First-principles data

According to DFT (r2SCAN), monoclinic N2O3Zr3 in Cm, no. 8 has an index of refraction (polarization at polar angle 51° from z, azimuth 0° from x) of 2.270, an index of refraction (polarization at polar angle 39° from z, azimuth 180° from x) of 2.344 and a refractive index for light polarized along the b axis of 2.353.

According to DFT (r2SCAN), tetragonal ordered Mg0.2Cd0.8O in I4/m, no. 87 (remark: without LO-TO splitting) has a highest phonon wavenumber at q = 0 (without LO–TO splitting) of 442 cm^-1.

According to HSE06 + spin-orbit coupling, Cu2HgSnTe2S2 in Fmm2 has a ni at room temperature of 3.9e+16 cm^-3, a ni at 600 K of 1.5e+18 cm^-3 and a ni at 900 K of 7.1e+18 cm^-3.

According to DFT (r2SCAN), beta-tellurium trioxide has a mean polar LO phonon energy of 70 meV.

At the DFT (r2SCAN) level, monoclinic PrS6Y3 in P2_1/m, no. 11 shows a F_vib including zero-point energy at 50 K of 35 meV/atom, a F_vib including zero-point energy at 100 K of 33 meV/atom, a F_vib including zero-point energy at 200 K of 16 meV/atom, a F_vib including zero-point energy at 298 K of -10 meV/atom, a F_vib including zero-point energy at 600 K of -134 meV/atom and a F_vib including zero-point energy at 1000 K of -356 meV/atom.

At the r²SCAN + spin-orbit coupling level, holes in NaBa2ReO6 in Fm-3m shows a Seebeck coefficient at 900 K and a carrier concentration of 1e+18 cm⁻³ of 869 μV/K, a Seebeck coefficient at 900 K and a carrier concentration of 1e+19 cm⁻³ of 671 μV/K, a Seebeck coefficient at 900 K and a carrier concentration of 1e+20 cm⁻³ of 472 μV/K and a Seebeck coefficient at 900 K and a carrier concentration of 1e+21 cm⁻³ of 273 μV/K.

According to hybrid DFT (HSE06), Zn3Ti2O7 in Cmc21 has an ε∞ of 5.10, a refractive index of 2.26, an optical anisotropy Δn of 0.035, a below-gap reflectance of 0.149 and an electronic contribution to the polarizability of 16.8 Å³ per formula unit.

At the r²SCAN+rVV10 level, triclinic BrCl3CuGa in P1, no. 1 shows a cV(298 K) of 0.438 kJ/(kg K).

According to DFT (r2SCAN), the N 1s core level of Ba3BiN in P63/mmc (reference: TiN, in space group 225) has a binding energy relative to the valence band maximum of 394.37 eV, a binding energy shift ΔEB of -2.80 eV, an initial-state contribution to the core-level shift of -2.68 eV and a final-state part of the XPS binding energy shift of -0.12 eV.

At the DFT (r2SCAN) level, hexagonal Al2P2Sr in P6_3/mmc, no. 194 (T = 300 K) shows an a-axis phonon thermal conductivity κph of 13 W/(m·K), a lattice thermal conductivity along the b axis of 13 W/(m·K) and a lattice thermal conductivity along the c axis of 8.8 W/(m·K).

At the r²SCAN+rVV10 level, monoclinic GeSeTe in C2/m, no. 12 (T = 300 K) shows a wavenumber below which vibrational modes carry 50% of the heat current of 59 cm^-1 and a wavenumber below which vibrational modes carry 90% of the heat current of 103 cm^-1.

At the DFT (r2SCAN) level, BaLa2WO7 in P21/c shows an atomic volume of 14.7 Å³ per atom.

At the DFT (r2SCAN) level, tetragonal MnSe4Zn3 in I-42m, no. 121 (T = 600 K) shows a median free path of the heat carriers of 76 nm, a κ-weighted median phonon speed of 2.3 km s⁻¹ and a thermal-conductivity-weighted median phonon lifetime of 30 ps.

At the r²SCAN+rVV10 and HSE06 level, orthorhombic MnRb2S2 in Ibam, no. 72 shows an ε∞ of 3.55, an ionic dielectric constant of 3.23, a refractive index of 1.89, an optical anisotropy Δn of 0.150, a below-gap reflectance of 0.094 and an electronic contribution to the polarizability of 15.8 Å³ per formula unit.

According to r²SCAN+rVV10 and r²SCAN, triclinic barium hexafluoroarsenate in P1, no. 1 (remark: signs depend on the cell's orientation) has a piezoelectric stress coefficient e31 of 0.02 C/m2, a piezoelectric stress coefficient e32 of -0.01 C/m2, a piezoelectric stress coefficient e33 of 0.03 C/m2, a piezoelectric stress coefficient e34 of 0.00 C/m2, a piezoelectric stress coefficient e35 of -0.03 C/m2 and a piezoelectric stress coefficient e36 of 0.00 C/m2.

At the DFT (r2SCAN) level, monoclinic dibarium trisilicate in P2_1/c, no. 14 shows a strongest infrared line wavenumber of 981 cm^-1, a maximum IR mode intensity of 982 km/mol, a total IR intensity of 8585 km/mol and a highest polar LO phonon frequency of 1162 cm^-1.

At the r²SCAN+rVV10 level, suredaite (PbS3Sn) (T = 300 K) shows a median group velocity of heat-carrying phonons along the direction of highest thermal conductivity of 1.4 km s⁻¹ and a median phonon scattering time for heat-carrying modes in the direction of best heat conduction of 9.2 ps.

At the HSE06 + spin-orbit coupling level, conduction electrons in monoclinic niobium oxytriiodide in C2, no. 5 shows a Seebeck coefficient at room temperature and a carrier concentration of 1e+18 cm⁻³ of -699 μV/K, a Seebeck coefficient at room temperature and a carrier concentration of 1e+19 cm⁻³ of -500 μV/K, a Seebeck coefficient at room temperature and a carrier concentration of 1e+20 cm⁻³ of -302 μV/K and a Seebeck coefficient at room temperature and a carrier concentration of 1e+21 cm⁻³ of -101 μV/K.

According to r²SCAN + spin-orbit coupling, scheelite-type silver periodate (remark: The undoped crystal's own electrons and holes change the coefficient by 10 μV/K or more up to 10¹⁸ per cm³ at 300 K, up to 10²⁰ at 600 K and up to 10²¹ at 900 K, and the second set's often at heavier doping and lower temperature too. Those values, of which some even have their sign reversed, hang on the gap, and on giving electrons and holes the same relaxation time. r2SCAN usually makes a gap too narrow. HSE06 gives these bands a gap of 1.62 eV; The holes are so heavy that they may hop rather than move in bands, which the calculation assumes) has an undoped electrical conductivity over relaxation time at room temperature of 0.0023 ×10¹⁸ per Ω m s, an undoped electrical conductivity over relaxation time at 600 K of 0.30 ×10¹⁸ per Ω m s and an undoped electrical conductivity over relaxation time at 900 K of 1.8 ×10¹⁸ per Ω m s.

At the DFT (r2SCAN) level, phenakite (beryllium silicate) shows a cV(298 K) of 0.856 kJ/(kg K).

At the DFT (r2SCAN) level, tetragonal BiLiO4Pd2 in P4/nmm, no. 129 shows a Li phonon band center of 437 cm^-1, a Bi phonon band center of 109 cm^-1, a Pd phonon band center of 196 cm^-1 and an O phonon band center of 459 cm^-1.

At the r²SCAN + spin-orbit coupling level, conduction electrons in rhombohedral Bi2S2Se in R-3m, no. 166 (remark: The undoped crystal's own electrons and holes change the coefficient by 10 μV/K or more up to 10¹⁸ per cm³ at 600 K and up to 10¹⁹ at 900 K, and the second set's often at heavier doping and lower temperature too. Those values hang on the gap, and on giving electrons and holes the same relaxation time. r2SCAN usually makes a gap too narrow. HSE06 gives these bands a gap of 0.62 eV) shows a Seebeck coefficient at 600 K and a carrier concentration of 1e+18 cm⁻³ of -288 μV/K, a Seebeck coefficient at 600 K and a carrier concentration of 1e+19 cm⁻³ of -241 μV/K and a Seebeck coefficient at 600 K and a carrier concentration of 1e+20 cm⁻³ of -94 μV/K.

According to r²SCAN+U, tetragonal CrO10Si4Sr in P4/ncc, no. 130 (remark: without LO-TO splitting) has a highest phonon wavenumber at q = 0 (without LO–TO splitting) of 1282 cm^-1.

At the r²SCAN+U level, rhombohedral HfMg2MnO6 in R3, no. 146 (remark: without LO-TO splitting) shows a highest phonon wavenumber at q = 0 (without LO–TO splitting) of 752 cm^-1.